formula & space group & system & functional & result \\
\hline
K9Ti5ON9 & Ima2 & - & r2SCANh & theoretical band gap Eg 2.93 eV \\
Al3 Ca1 & P6₃/mmc, #194 & (101̄2) surface plane & DFT-r2SCAN & specific surface energy 0.87 J m⁻² \\
Zr6CuAu2 & Fmmm & (111) surface & DFT-r2SCAN & specific surface energy 1.87 J m⁻² \\
Co47BeSi23B & Pm & - & DFT-r2SCAN & volumetric mass density 7.65 g cm⁻³; energy relative to competing phases 32 meV atom⁻¹; atomization energy per atom 5.01 eV atom⁻¹; electronic DOS g(EF) 0.47 per eV per atom \\